DFT results

- Sc3InN4 [Pmmn], (001) surface, 12.7 Å film: r²SCAN mean NN distance 2.213 Å, geometric slab thickness excluding atomic radii 11.06 Å, shortest interatomic distance d_min 2.140 Å
- Mo2CoNiSi2 [R3m], point defect Sb_Si (4-fold site), on 1 of 8 sublattice sites: vdW-DF2 (remark: doubtful: it includes the strain energy of another functional's geometry) substitution energy 0.89 eV
- Sr2Au3Al6 [P-62m], (10-10) surface, 6.9 Å film: GGA-PBEsol (remark: doubtful) average DOS within approximately ±0.2 eV of the Fermi level 0.616 states/eV per atom
- CaNiSi3 [I4mm], point defect Va_Ca×, 25 atoms per supercell, pure elements as reference: DFT-LDA (remark: doubtful: it includes the strain energy of another functional's geometry) formation energy E_f 3.43 eV